When TiNiGe (P4/nmm) is calculated with WC (remark: doubtful: it includes the strain energy of another functional's geometry), the heat of formation is -0.69 eV per atom.